Computed values

Calculations on GaIn4N5 (Imm2) with PBEsol yield a ρ_calc of 6.809 g/cm^3, an average nearest-neighbor distance of 2.074 Å, a lattice constant a of 3.447 Å, a b of 17.33 Å, a cell length c of 4.890 Å and an average N-site bond length (4 nearest neighbors) of 2.120 Å.